DFT results

Calculations on Np₂LiKCl₈ (space group P1̄) with r²SCAN+U yield a volume per atom of 30.4 Å3/atom.